Germanium at the magnesium position (GeMg) in normal spinel Al2MgO4 (with the pure elements as reservoirs) was studied in r2SCAN with HSE06 band edges (remark: not checked against measurements), where its formation energy with the Fermi level at midgap equals 4.12 eV and its thermodynamically stable charge state at EF = E_VBM + Eg/2 equals 2 e.
Germanium at the gallium position (GeGa) in CuAu-I Ga0.5Al0.5As (an ordered alloy, with the pure elements as reservoirs) was studied in rev-vdW-DF2 with HSE06 band edges (remark: not checked against measurements), where its formation energy with the Fermi level at midgap equals 1.00 eV and its thermodynamically stable charge state at EF = E_VBM + Eg/2 equals 1 e.
Within r2SCAN with HSE06 band edges, an interstitial zinc atom (Zn_i) in α-quartz GeO2 (with the pure elements as reservoirs) (remark: a lower state may be missing; not checked against measurements) is found to have a formation energy with the Fermi level at midgap of -0.97 eV and a thermodynamically stable charge state at EF = E_VBM + Eg/2 of 2 e.
Germanium at the arsenic position (GeAs) in monoclinic As2Se3 (on the 4e site with 3 Se neighbours at a mean 2.42 Å, with the pure elements as reservoirs) was studied in r2SCAN+rVV10 with HSE06 band edges (remark: not checked against measurements), where its formation energy with the Fermi level at midgap equals 0.21 eV and its thermodynamically stable charge state at EF = E_VBM + Eg/2 equals -1 e.